Calculated properties

[DD-PBE0 on HSE06 geometries] hexagonal lanthanum(III) oxide, Ni(La), charge 0, spin 3/2, about C3v symmetry, nucleus: Ni with 4 O at 1.86 to 1.94 Å, part of the defect and with the most spin (remark: not checked against measurements): eQV_zz/h for ⁶¹Ni = -38.9 MHz